Calculated properties

r2SCAN gives Mn4Pd2Cu2N (space group I4/mmm) a density of 8.23 g/cm³, an energy above competing phases of 43 meV/atom, a cohesive energy of 4.12 eV/atom and a states at Fermi level of 0.31 per eV per atom. r2SCAN+rVV10 predicts that Pd2Hg3 (space group I4/mmm, no. 139) has a density of 14.80 g/cm³, a cohesive energy of 2.40 eV/atom and a states at Fermi level of 0.317 per eV per atom. r2SCAN predicts that VPt2Al3 (space group P4/mmm, no. 123) has a largest atomic moment of 1.20 μB, a magnetisation of 0.00 T, a size of the spin polarisation at Fermi level of 0.00 % and a lead of parallel spins over the best other order of -32 meV per magnetic atom. r2SCAN gives Y2Fe3CoSi4 (space group P4/nmm, no. 129) a bulk modulus of 132 GPa. r2SCAN+rVV10 predicts that Al2TiS4 (space group Pmmn, no. 59) has a volume of 18.0 Å³/atom. r2SCAN gives BaScF (space group P4mm, no. 99) (remark: the magnetic order is undecided) a largest atomic moment of 0.55 μB, a magnetisation of 0.05 T, a size of the spin polarisation at Fermi level of 50 % and a lead of parallel spins over the best other order of -5 meV per magnetic atom. r2SCAN gives SrInAlO4 (space group Pna21, no. 33) a magnetic moment of 0.00 μB/atom. r2SCAN predicts that the (100) surface of NaAlTe2 (space group I222) has a surface energy of 0.16 J/m2.